Computed values

## Cr3Mn3O8 (C2/m), V substituting for Cr (site 1 of 2), 1 in 6
r2SCAN meta-GGA results
remark: not the ground state
net spin moment of the cell: 45 μB
largest spin moment on one atom: 4.148 μB